compound, symmetry, method, "computed smallest direct band-gap energy E_g,dir [eV]", computed band gap with SOC [eV]
cubic VIrCuGa, "F-43m, #216", r2SCAN, 0.75, 0.06